Computed values

According to r²SCAN, an O atom (bonded to 2 Ga and 2 Zn; 2.84 Å from the defect) at an O vacancy holding one H (charge +1; as H on metal; the missing O was bonded to 2 Ga and 1 Zn; nearest metals Ga at 1.8 Å, Zn at 2.0 Å, Ga at 2.7 Å, Zn at 3.1 Å and Zn at 3.6 Å) in amorphous InGaZnO4 of low density (5.24 g/cm³) (remark: not checked against measurements; a learned potential made the glass; without the cell's charged background, about 0.2 eV higher per unit of positive charge; with the core hole its sign may differ) has an initial-state O 1s binding-energy shift (relative to its element's mean in the defect-free film) of 0.74 eV and an initial-state O 1s binding-energy shift (relative to the same atom without the defect) of 0.00 eV.